DFT results

crystal, space group, system, theory, remark, result
Ca2Mg4STe5, No. 12, -, DFT-PBEsol, -, mean separation ⟨d⟩ between sulfur and its 6 closest neighbors 2.786 angstrom; mean separation ⟨d⟩ between tellurium and its 6 closest neighbors 3.006 angstrom
SSeZn2, No. 115, at p = 1.5 GPa, DFT-PBEsol, without LO-TO splitting, highest optical phonon frequency at Γ 323 cm-1
W8Al3B, P422, -, DFT-PBEsol, -, lowest optical phonon frequency at Γ (imaginary shown as negative) 78.60 cm-1
Cs2F4O2Os, No. 12, -, DD-r2SCANH, -, theoretical energy gap 5.62 eV